DFT results

With PBE, we obtain for Sc4YAlN6 (C2, monoclinic) an E_f of -1.63 eV/atom.
Calculations on IrLi3N (Pm-3m, cubic) with PBE yield an E_f of 0.36 eV/atom.
With PBE, we obtain for K5NI2 (P4/mmm, tetragonal) an E_f of -0.50 eV/atom.
Calculations on Zr3VC4 (Pm-3m) with PET-OMat-S (machine-learned potential) yield an E_f of -0.67 eV/atom.
With PBE+D3, we obtain for Li2GaAlGe2 (Ima2, orthorhombic) (remark: doubtful: it includes the strain energy of another functional's geometry) an E_f of -0.32 eV/atom.
Calculations on YLuSi2O7 (C2, monoclinic) with PBE (remark: doubtful: it includes the strain energy of another functional's geometry) yield an E_f of -3.23 eV/atom.
With PBEsol, we obtain for WGeSi (Cm, monoclinic) an E_f of -0.22 eV/atom.
Calculations on HgZnAsI (P3m1, trigonal) with revPBE+D3(BJ) (remark: doubtful: it includes the strain energy of another functional's geometry) yield an E_f of -0.21 eV/atom.
With LDA, we obtain for cubic perovskite PbHfO3 (Pmmm initial structure) an E_f of -2.89 eV/atom.
With PBE, we obtain for OsBC (P6_3mc, hexagonal) an E_f of 0.49 eV/atom.
Calculations on Ga2ZnO4 (R3m) with MACE-MPA-0 (machine-learned potential) yield an E_f of -1.83 eV/atom.
Calculations on ZrTiV2Si4 (Pmm2, orthorhombic) with AM05 (remark: doubtful: it includes the strain energy of another functional's geometry) yield an E_f of -0.50 eV/atom.
Calculations on In3Cu5O4 (C2/m, monoclinic) with PW91 (remark: doubtful: it includes the strain energy of another functional's geometry) yield an E_f of -0.46 eV/atom.
With PBE+U, we obtain for GdVO4 (I4_1/amd, tetragonal) an E_f of -3.17 eV/atom.
Calculations on Zr3TiSi4 (Pm, monoclinic) with PBE yield an E_f of -0.88 eV/atom.
Calculations on Nb3Co3Ge2Si (P-62m, hexagonal) with PBEsol yield an E_f of -0.55 eV/atom.
Calculations on RuNi (Pm-3m, cubic) with WC yield an E_f of 0.28 eV/atom.
With MACE-MPA-0 (machine-learned potential), we obtain for HoOs2Sn2 (I4/mmm, tetragonal) an E_f of 0.03 eV/atom.
With PBEsol, we obtain for a sheet of ScCl3 an E_f of -2.18 eV/atom.
With SevenNet-l3i5+D3(BJ) (machine-learned potential), we obtain for ZrSiO4 (R-3m, rhombohedral) an E_f of -2.75 eV/atom. As measured, ZrSiO4 (zircon, I41/amd) has a formation enthalpy of -2023.8 kJ/mol (298 K).
With PET-OMat-S (machine-learned potential), we obtain for FeAu7 (I4/mmm, tetragonal) an E_f of 0.09 eV/atom.
Calculations on In7AlP3Sb5 (P3m1, trigonal) with PBEsol yield an E_f of -0.08 eV/atom.
Calculations on ScBi2FeO6 (R3) with PBE yield an E_f of -1.77 eV/atom.
Calculations on Hf2Zr2NbO10 (R-3m, rhombohedral) with MACE-MPA-0 (machine-learned potential) yield an E_f of -3.34 eV/atom.